## β-Si₃N₄(0001) with 6.0 Si-H and 6.0 NH per nm², etch step (*N)2(*NH)SiH + HF(g) + HF(g) → (*N)2(*NH)SiF + HF(g) + H2(g) (HF replacing H, with a second HF as the proton's relay), 1.50 nm² slab model
HSE06-D3(BJ)//r2SCAN+rVV10 results
remark: not checked against measurements
co-adsorption energy of both molecules before reaction (negative if bound): -0.95 eV
reaction energy (from the separated reactants to the separated products): -1.42 eV
reaction energy (from the separated reactants to the adsorbed products, before desorption): -1.86 eV
desorption energy of both gaseous products: 0.44 eV

## amorphous SiO₂ surface bearing 1.4 free OH groups per square nanometer, etch step (*O)2SiF2 + HF(g) + NH3(g) → (*O)SiF3 + *OH + NH3(g) (HF breaking the Si-O back bond, with NH3 as the proton's relay; once the site has reacted with 1 HF), cleavage of the 1.59 Å bond of the Si initially coordinated by F at 1.58 and 1.58 Å and O at 1.59 and 1.61 Å, cell area 1.45 nm²
HSE06-D3(BJ)//r2SCAN+rVV10 with a ωB97M-V cluster correction results
remark: not checked against measurements; one patch of a glass that a learned potential made; one site of one small amorphous model; the surface is metastable, as it has a lower form
co-adsorption energy of both molecules before reaction (negative if bound): -1.20 eV